When the (001) surface plane of N7Sc5Y2 [C2/m, No. 12] (slab thickness = 14.3 Å) is calculated with GGA-PBEsol, the valence band maximum below the vacuum level is 3.9 eV.
When the (010) surface plane of N6OP4 [Pnnm, No. 58] (slab thickness = 3.4 Å) is calculated with r²SCAN, the valence band maximum below the vacuum level is 6.1 eV.
We ran rVV10 on a sheet of SnGeIn4Te8 [C2/m] (2 layers) and found that its valence band maximum below the vacuum level is 5.2 eV.
We ran HSE on the (11-20) surface plane of BaF6Ni [R-3m, No. 166] (slab thickness = 3.7 Å) and found that its valence band maximum below the vacuum level is 10.2 eV.
When a freestanding sheet of In8S2Se5Te is calculated with HSE (remark: doubtful), the valence band maximum below the vacuum level is 6.3 eV.
When the (100) surface plane of As4Ga5Sb [I-4m2, No. 119] (slab thickness = 6.1 Å) is calculated with HISS, the valence band maximum below the vacuum level is 5.3 eV.
When the (10-10) surface plane of Al3As2P [P63mc, No. 186] (slab thickness = 3.4 Å) is calculated with HSEsol, the valence band maximum below the vacuum level is 6.2 eV.
We ran HSE on a freestanding sheet of CdCl2-type Cl2Co (2-layer slab) and found that its valence band maximum below the vacuum level is 8.1 eV.
We ran HSE on the (100) surface of Li5CuO4 [C2/m] (8.9 Å film) and found that its valence band maximum below the vacuum level is 6.5 eV.
When the (100) surface plane of Cu2HfS2Se [C2/m, No. 12] (slab thickness = 9.2 Å) is calculated with r2SCAN+SOC, the valence band maximum below the vacuum level is 4.9 eV.
When the (010) surface plane of Br3Cs [Pnma, No. 62] (slab thickness = 13.1 Å) is calculated with MGGAC, the valence band maximum below the vacuum level is 6.8 eV.
We ran GGA-PBEsol on the (110) surface plane of F2Fe [C2/m, No. 12] (slab thickness = 9.2 Å) (remark: not the ground state) and found that its valence band maximum below the vacuum level is 4.5 eV.
When a freestanding sheet of CaO4Sb2 [C2/m, No. 12] (layer number N = 1) is calculated with HISS, the valence band maximum below the vacuum level is 6.1 eV.
We ran r2SCAN+rVV10 on a sheet of beta-InSe [P63/mmc] (1 layer) and found that its valence band maximum below the vacuum level is 6.3 eV.
When the (11-20) surface plane of Cd4STe4Zn [R3m, No. 160] (slab thickness = 8.9 Å) is calculated with HSE, the valence band maximum below the vacuum level is 5.9 eV.
We ran rVV10 on a freestanding sheet of MoReSe6Ta [Cm, No. 8] (layer number N = 1) and found that its valence band maximum below the vacuum level is 5.2 eV.
When the (001) surface plane of GaLiO6Si2 clinopyroxene [C2/c, No. 15] (slab thickness = 9.9 Å) is calculated with GGA-PBEsol, the valence band maximum below the vacuum level is 6.4 eV.
We ran HSE12s on the (100) surface plane of Cs2I3Rb [Immm, No. 71] (slab thickness = 5.3 Å) and found that its valence band maximum below the vacuum level is 6.1 eV.
We ran SG4 on the (11-20) surface plane of As3In5NSb [R3m, No. 160] (slab thickness = 8.4 Å) and found that its valence band maximum below the vacuum level is 4.8 eV.
We ran HSE06+D3 on a freestanding sheet of H6Na2O6Pt [P-3, No. 147] (2-layer slab) and found that its valence band maximum below the vacuum level is 5.9 eV.
When a (110)-cut slab of O7Si2Yb2 (approximately 11 Å thick, with Se on the outermost O sites) is calculated with r²SCAN (remark: 4f levels left out), the valence band maximum below the vacuum level is 6.9 eV.
We ran optB88-vdW on a freestanding sheet of Br4NbOTl [C2, No. 5] (layer number N = 1) and found that its valence band maximum below the vacuum level is 7.0 eV.
We ran rVV10 on a freestanding sheet of C2F6O6S2Zn [R-3, No. 148] (layer number N = 1) and found that its valence band maximum below the vacuum level is 7.8 eV.
When a sheet of MnS2O6F2 [P-3] (1 layer) is calculated with HISS, the valence band maximum below the vacuum level is 8.7 eV.